DFT results

With ensemble Monte Carlo (on r2SCAN's valleys corrected by HSE06), we obtain for GaAlSe2 (P-6m2) an electron drift velocity reduction from E_peak to 2E_peak of 12 %, a peak drift velocity v_p of electrons of 0.67 10⁷ cm/s, a field E at which electron v_d reaches 90% of v_max of 140 kV/cm, a Monte Carlo electron mobility along the field of 80 cm²/(V s), an average carrier energy for electrons under a 20 kV/cm applied field of 0.042 eV and an electron v_avg from x = 0 to 50 nm under an applied field of 20 kV/cm of 0.14 10⁷ cm/s.
Calculations on Hf3N (P6322) with DFT (r2SCAN) yield a bulk modulus B_0 of 163 GPa.